First-principles data

Ba3Co(CN)3 (P63/m) was studied in perturbation theory (r²SCAN), where its electronic permittivity, as AMSET was given it equals 6.2.